Crystal & Symmetry & System & Functional & Remark & Result \\
\hline
rhombohedral Hf₈CN₄ & #166 & arsenic substitutional on nitrogen (As_N) (site 2 of 2), 1 in 8 & OFR2 & - & D(E) averaged from about 0.4 eV below to about 0.4 eV above EF 0.436 states/eV per atom \\
ε-tantalum nitride & #189 & silver substitutional on tantalum (Ag_Ta) (3-fold site), 5.56% Ag & GGA-PBEsol & - & D(E) averaged from about 0.4 eV below to about 0.4 eV above EF 0.202 states/eV per atom \\
tetragonal Ag-Sn compound Ag₃Sn & #139 & - & AM05 & - & D(E) averaged from about 0.4 eV below to about 0.4 eV above EF 0.298 states/eV per atom \\
monoclinic Sn₃Si₈C₃ & #8 & neutral silicon monovacancy (V_Si) (site 3 of 8), 42-atom cell & DFT-LDA & - & D(E) averaged from about 0.4 eV below to about 0.4 eV above EF 0.253 states/eV per atom \\
tetragonal iron(II,III) oxide & #141 & silicon substitutional on iron (Si_Fe) (4-fold site), 1 in 12 & GGA-PBEsol & doubtful: two programs disagree under PBEsol & D(E) averaged from about 0.4 eV below to about 0.4 eV above EF 0.892 states/eV per atom \\
LaY3As4 & Cmmm & - & DFT-LDA & - & D(E) averaged from about 0.4 eV below to about 0.4 eV above EF 0.133 states/eV per atom \\
YMnCo4 & F-43m & neutral Y-on-Mn antisite, 24-atom cell & r2SCAN+rVV10 & - & D(E) averaged from about 0.4 eV below to about 0.4 eV above EF 0.748 states/eV per atom; degree of spin polarisation around EF -57.70 %; net spin magnetic moment per cell 34.35 μ_B; maximum atom-resolved spin moment 3.931 μ_B \\
tetragonal SrScSb (strontium scandium antimonide) & #129 & - & HISS & - & D(E) averaged from about 0.4 eV below to about 0.4 eV above EF 0.428 states/eV per atom \\
orthorhombic Fe₂Pt₅Ge (iron platinum germanide) & #55 & silicon substitutional on germanium (Si_Ge), 1 in 4 & GGA-PBEsol & - & D(E) averaged from about 0.4 eV below to about 0.4 eV above EF 1.032 states/eV per atom; net spin magnetic moment per cell 0.000 μ_B; maximum atom-resolved spin moment 3.097 μ_B \\
monoclinic Ti₄CoPt₃Si₄ (titanium cobalt platinum silicide) & #6 & neutral titanium monovacancy (V_Ti) (next to 1 Co, 5 Pt, 5 Si and 4 Ti), 24-atom cell & HISS & - & D(E) averaged from about 0.4 eV below to about 0.4 eV above EF 0.388 states/eV per atom \\
V5W4 & I4/mmm & Mo substituting for V (8-fold site), 1 in 15 & GGA-PBEsol & - & D(E) averaged from about 0.4 eV below to about 0.4 eV above EF 0.951 states/eV per atom \\
monoclinic Fe₅Si (iron silicide) & #10 & - & v2-sregTM & - & D(E) averaged from about 0.4 eV below to about 0.4 eV above EF 0.783 states/eV per atom; degree of spin polarisation around EF 11.84 %; maximum atom-resolved spin moment 2.250 μ_B \\
AuAg & P-3m1 & neutral He interstitial, 36-atom cell & SOGGA & doubtful & D(E) averaged from about 0.4 eV below to about 0.4 eV above EF 0.329 states/eV per atom \\
tetragonal Hf-Ir-Al compound HfIr₄Al₃ & #123 & neutral aluminum-on-hafnium antisite defect (Al_Hf), 32-atom cell & r2SCAN meta-GGA & - & D(E) averaged from about 0.4 eV below to about 0.4 eV above EF 0.255 states/eV per atom \\
tetragonal V-Cr-Mn compound V₄CrMn & #123 & - & MS-B86bl & - & D(E) averaged from about 0.4 eV below to about 0.4 eV above EF 0.875 states/eV per atom \\
Mo & Im-3m & - & HSE06 hybrid DFT & - & D(E) averaged from about 0.4 eV below to about 0.4 eV above EF 0.472 states/eV per atom \\